{"compound": "N3ScV3Zr2", "space_group": "Pmm2", "system": "H_i", "method": "r²SCAN", "H–host binding energy for a single guest atom [eV]": 0.78, "partial atomic volume of a single added H atom [Å³]": -1.0, "change in total magnetization of the cell upon insertion of one H atom [Bohr magnetons]": -0.08}
{"compound": "C31Sc12Ta8Ti12", "space_group": "Pm-3m", "system": "H_i", "method": "r²SCAN", "H–host binding energy for a single guest atom [eV]": 1.53, "partial atomic volume of a single added H atom [Å³]": -0.6, "change in total magnetization of the cell upon insertion of one H atom [Bohr magnetons]": -0.94}
{"compound": "SbTbTe", "space_group": "P4/nmm", "system": "H_i", "method": "r2SCAN+rVV10", "remark": "in a cell of 12 atoms, sensitive to the k-mesh", "H–host binding energy for a single guest atom [eV]": -0.85}
{"compound": "AlGa2Pt2", "space_group": "P-3m1", "system": "H_i", "method": "r²SCAN", "H–host binding energy for a single guest atom [eV]": -0.89, "partial atomic volume of a single added H atom [Å³]": 4.0, "change in total magnetization of the cell upon insertion of one H atom [Bohr magnetons]": 0.00}
{"compound": "CoY", "space_group": "P6_3/mmc", "system": "H_i", "method": "r²SCAN", "H–host binding energy for a single guest atom [eV]": 1.00, "partial atomic volume of a single added H atom [Å³]": -1.7, "change in total magnetization of the cell upon insertion of one H atom [Bohr magnetons]": 0.60}
{"compound": "BaSr3Al8", "space_group": "Pmm2", "system": "interstitial H", "method": "r²SCAN", "H–host binding energy for a single guest atom [eV]": 0.24, "partial atomic volume of a single added H atom [Å³]": 3.5, "change in total magnetization of the cell upon insertion of one H atom [Bohr magnetons]": 0.00}
{"compound": "gadolinium aluminate perovskite", "system": "H_i", "method": "r²SCAN", "H–host binding energy for a single guest atom [eV]": -3.39, "partial atomic volume of a single added H atom [Å³]": 3.9, "change in total magnetization of the cell upon insertion of one H atom [Bohr magnetons]": 1}
{"compound": "La6Pd24RhSr6Zn8", "space_group": "Pm-3m", "system": "H_i", "method": "r²SCAN", "H–host binding energy for a single guest atom [eV]": 0.70, "partial atomic volume of a single added H atom [Å³]": -5.0, "change in total magnetization of the cell upon insertion of one H atom [Bohr magnetons]": 0.00}